{"compound": "cubic dysprosium oxide", "system": "point defect Sc_Dy, 8a site, CN = 6 (O), d_avg = 2.28 Å", "method": "HSE06 hybrid DFT", "shortest Sc–O bond length, q = 0 [Å]": 2.15, "displacement of Sc from the lattice site in charge state 0 [Å]": 0.00}
{"compound": "HfZrO4", "space_group": "P-1", "system": "Sc on Hf's site, an ordered alloy", "method": "DD-RSH-CAM", "shortest Sc–O bond length, q = +1 [Å]": 2.06, "displacement of Sc from the lattice site in charge state +1 [Å]": 0.21, "shortest Sc–O bond length, q = -1 [Å]": 2.06, "displacement of Sc from the lattice site in charge state -1 [Å]": 0.03}